Simulation summary

formula  symmetry  method  remark  alloy formation energy referenced to the Fm-3m phases of cadmium and silver [meV/atom]
CdAg3  Pm-3m  PET-OMat-S (machine-learned potential)  -  -60.29
tetragonal AgCd  #123  PET-OMat-S (machine-learned potential)  doubtful: the cell and its end members may not have kept one structure  -68.50